Compound	Case	Method	Remark	Result
V_N defect in the vicinity of the interface between hBN and the WSe2 monolayer	1.9 Å into the h-BN from interface 1, at a site bonded to 3 B	HSE06+D3(BJ)	one site in one model; one charge is only metastable; includes a wider rearrangement of the stack; not converged with the cell's size; this method missed its lab check	energy separation from the monolayer WSe2 VBM up to the (0/-1) transition level 2.23 eV; trap depth ε(0/-1) below the monolayer WSe2 CBM -0.48 eV; transition level above valence band of h-BN (0/-1) 3.75 eV; transition level below conduction band of h-BN (0/-1) 1.78 eV
Se vacancy with added F near the interface of amorphous HfO2 on monolayer WSe2	1.6 Å from interface 1 in monolayer WSe2	TASK	one site in one model; one charge is only metastable; includes a wider rearrangement of the stack; its depth differs with its charge; the same calculation in HSE06 missed its lab check	energy separation from the monolayer WSe2 VBM up to the (-2/-3) transition level 1.80 eV
a W vacancy near the interface of amorphous Al2O3 on monolayer WSe2	3.2 Å into the monolayer WSe2 from interface 2, at a site bonded to 6 Se	HSE06+D3(BJ)	one site in one model; a metastable level; includes a wider rearrangement of the stack; the carrier is trapped on other atoms nearby; not converged with the cell's size; a broken-symmetry spin state; this method missed its lab check	energy separation from the monolayer WSe2 VBM up to the (-2/-3) transition level 0.99 eV; trap depth ε(-2/-3) below the monolayer WSe2 CBM 0.76 eV; (-2/-3) charge transition level above the a-Al2O3 VBM 3.17 eV; E_C − E_t (-2/-3, a-Al2O3) 2.26 eV